We ran DFT (r2SCAN) on a (1 0 0) slab of gudmundite (FeSbS) (non-spin-polarized) and found that its γ_surf is 1.08 J/m². We ran r²SCAN+rVV10 on the (10-14) surface of MgCdTe2 (R3m) and found that its γ_surf is 0.53 J/m². When the (01-11) surface of Ni2ZnSi2 (P-3m1) (no spin) is calculated with DFT (r2SCAN), the γ_surf is 1.40 J/m². When the CdMg2SeS2(3 1 0) surface (Cmc21) is calculated with r²SCAN+rVV10, the γ_surf is 0.61 J/m². When the TlCaSr(1 1 2) surface (Pnma) is calculated with DFT-PBEsol, the γ_surf is 0.60 J/m². We ran r²SCAN+rVV10 on the GaIn2Na(2 1 1) surface (P4/mmm) and found that its γ_surf is 0.55 J/m². When the SnPdF6(0001) surface (R-3) is calculated with DFT (r2SCAN) (remark: may be polar), the γ_surf is 1.71 J/m². We ran DFT (r2SCAN) on the (111) surface of Pa2Co6B (Fm-3m) and found that its γ_surf is 1.89 J/m². When the CoMn(1 1 0) surface (Pm-3m) is calculated with DFT (r2SCAN), the γ_surf is 2.44 J/m². We ran DFT (r2SCAN) on the SnTiO4(0 1 0) surface (Cmm2) and found that its γ_surf is 0.98 J/m². When the (11-26) surface of Zr3TaFe8 (R3m) is calculated with DFT (r2SCAN), the γ_surf is 2.48 J/m². We ran DFT (r2SCAN) on the Zn2Zr4O(3 3 1) surface (Fd-3m) and found that its γ_surf is 1.91 J/m². We ran DFT (r2SCAN) on the BeAs2(1 0 0) surface (I4122) and found that its γ_surf is 0.36 J/m². We ran r²SCAN+rVV10 on the (331) surface of SrPt2 (Fd-3m) and found that its γ_surf is 1.48 J/m². We ran r²SCAN+rVV10 on the double perovskite AgCs2AsCl6(1 0 0) surface and found that its γ_surf is 0.31 J/m². When the In4RhPr(1 5 0) surface (Cmcm) is calculated with r²SCAN+rVV10, the γ_surf is 1.19 J/m². When the Ga2BaSe4(0 1 1) surface (Cccm) is calculated with r²SCAN+rVV10, the γ_surf is 0.37 J/m². When the Zn2HgSe3(1 0 1) surface (Cc) is calculated with DFT (r2SCAN), the γ_surf is 0.33 J/m². We ran DFT (r2SCAN) on the (221) surface of Hf2NbIn (Cmcm) and found that its γ_surf is 1.83 J/m². When the (210) surface of AgTe2 (Pa-3) is calculated with DFT (r2SCAN), the γ_surf is 0.27 J/m². We ran r²SCAN+rVV10 on the Ga2ZnGeN4(1 1 0) surface (Pmn21) and found that its γ_surf is 1.91 J/m². We ran DFT (r2SCAN) on the CoFe8(6 3 1) surface (I4/mmm) and found that its γ_surf is 2.67 J/m². We ran DFT (r2SCAN) on the Mg7SiN6(1 1 2) surface (Ibam) (remark: may be polar) and found that its γ_surf is 1.79 J/m². When the Zn2Sr2As3(1 0 0) surface (C2/m) is calculated with DFT (r2SCAN), the γ_surf is 0.72 J/m².